Computed values

r2SCAN run on Cr2Zn [P-3m1], (11-20) surface finished: E_vac − EF = 4.52 eV
HSE06 run on La₂Si₂O₇ [C2/m, no. 12] finished: magnetic moment per atom = 0.00 μB/atom
r²SCAN+rVV10 run on strontium telluride (SrTe) [Cmcm, no. 63] finished: volume = 35.5 A^3/atom
r²SCAN+rVV10 run on actinium copper oxide (AcCuO₂) [R-3m, no. 166] finished: compression modulus = 101 GPa
r²SCAN+U run on magnesium tungsten oxide (MgW₂O₆) [C2/m, no. 12] finished: enthalpy of formation = -2.24 eV/atom
r²SCAN+U run on nickel indium oxide (NiInO₃) [P2₁/c, no. 14] finished: density ρ = 7.25 g/cm^3, energy relative to competing phases = 63 meV atom⁻¹
r2SCAN run on bismuth beryllium ruthenium oxide (BiBeRuO₅) [P-1, no. 2] finished: largest atomic magnetic moment = 1.31 Bohr magnetons, spontaneous magnetization = 0.00 T, energy of the lowest non-ferromagnetic order relative to the ferromagnetic state = -159 meV per magnetic atom
r²SCAN+rVV10 run on tin molybdenum oxide (SnMoO₃) [P-1, no. 2] finished: enthalpy of formation = -1.77 eV/atom
r²SCANh run on ordered Be₂GaGe₁.₅Si₀.₅N₅ [C2, no. 5] finished: magnetic moment per atom = 0.00 μB/atom
r²SCAN+rVV10 run on WOSe [P312, no. 149] finished: density ρ = 9.38 g/cm^3, energy relative to competing phases = 42 meV atom⁻¹, cohesion energy = 5.99 eV/atom
r2SCAN run on calcium titanium oxide (Ca₂TiO₄) [Pbam, no. 55] finished: modulus of rigidity (G) = 80 GPa, Young's modulus E = 202 GPa
r²SCAN+U run on Fe3MoO6 [P-1] finished: compression modulus = 210 GPa
r2SCAN run on chromium manganese aluminum boride (CrMn₃Al₂B₄) [Pmm2, no. 25] finished: largest atomic magnetic moment = 2.09 Bohr magnetons, spontaneous magnetization = 0.00 T, Fermi-level spin polarization magnitude = 0.00 %, energy of the lowest non-ferromagnetic order relative to the ferromagnetic state = -58 meV per magnetic atom
r2SCAN run on nickel oxide (NiO) [P6₃/mmc, no. 194] finished: density ρ = 6.85 g/cm^3, energy relative to competing phases = 24 meV atom⁻¹, cohesion energy = 4.89 eV/atom [measured: NiO (Fm-3m): density = 6.8 g/cm³ (crystallised), cohesive energy = 915 kJ/mol, or 4.74 eV per atom (heats of formation)]
r2SCAN run on Mn3SiB [Pm-3m] finished: modulus of rigidity (G) = 72 GPa, Young's modulus E = 164 GPa
r2SCAN run on Ba₂CuO₂(BO₃) [C2/m, no. 12] finished: computed band gap = 0.62 eV
r²SCAN+U run on RbFe3Mo2O11 [P321] finished: volume = 15.2 A^3/atom
r²SCAN+rVV10 run on indium antimonide (InSb) [P-3m1, no. 164] finished: enthalpy of formation = -0.03 eV/atom [measured: InSb (zincblende, F-43m): formation enthalpy = -30.5 kJ/mol (300 K)]
r²SCAN+rVV10 run on IrSF [R-3] finished: magnetic moment per atom = 0.00 μB/atom
PET-OMat, harmonic, on a structure that the potential relaxed and DFT didn't run on magnesium manganese scandium oxide (MgMnScO₄) [P2/m, no. 10] finished: wavenumber of the lowest-lying q = 0 optical phonon computed with an ML potential (negative for an unstable mode) = 109 cm^-1, maximum phonon frequency at Γ from a machine-learned interatomic potential (no NAC) = 653 cm^-1, phonon ω_min over cell-doubling q (ML potential, < 0 if imaginary) = 70 cm^-1, MLIP minimum phonon frequency ω_min (negative if imaginary, otherwise 0) = 0 cm^-1, highest phonon wavenumber calculated with a machine-learning force field = 664 cm^-1, ⟨ωph⟩ (ML potential) = 358 cm^-1
r²SCAN+rVV10 run on silver scandium chloride (Ag₂ScCl₇) [C2/c, no. 15] finished: density ρ = 3.45 g/cm^3, energy relative to competing phases = 23 meV atom⁻¹, cohesion energy = 3.30 eV/atom
r2SCAN run on HfNb3S2 [Pmma] finished: volume = 18.3 A^3/atom
r2SCAN run on manganese iron germanide (MnFeGe) [Pnma, no. 62] finished: computed band gap = 0.00 eV
r²SCAN+rVV10 run on manganese gold niobium sulfide (MnAuNbS₄) [P3m1, no. 156] finished: volume = 18.6 A^3/atom
r²SCAN+rVV10 run on beryllium platinum selenide (BePtSe₃) [C2/m, no. 12] finished: enthalpy of formation = -0.48 eV/atom
r²SCAN+U run on lead copper oxide (PbCuO₂) [Imma, no. 74] finished: maximum altermagnetic spin splitting = 0.31 eV, average altermagnetic spin splitting = 0.054 eV, E(lowest non-altermagnetic order) − E(lowest altermagnetic order) = 9.5 meV per magnetic atom
r2SCAN run on Y6O8(O2) [C2/m] finished: enthalpy of formation = -3.57 eV/atom
r2SCAN run on B₅C₂ [Aea2, no. 41] finished: magnetic moment per atom = 0.00 μB/atom
r2SCAN run on CeNiAl4 [Cmcm] finished: modulus of rigidity (G) = 69 GPa, Young's modulus E = 164 GPa
r2SCAN run on Sc₃Nb₂Fe₈Zn₂ intermetallic [I-4, no. 82], (101) face finished: surface energy γ = 2.01 J/m^2
r²SCAN+rVV10 run on ruthenium indium antimonide (Ru₂InSb₅) [Pc, no. 7] finished: density ρ = 8.43 g/cm^3, energy relative to competing phases = 58 meV atom⁻¹, cohesion energy = 3.97 eV/atom, density of states at the Fermi level = 0.15 per eV per atom
r2SCAN run on TlYbZnCl7 [P-1] (remark: the magnetic order is undecided) finished: largest atomic magnetic moment = 0.87 Bohr magnetons, energy of the lowest non-ferromagnetic order relative to the ferromagnetic state = -2 meV per magnetic atom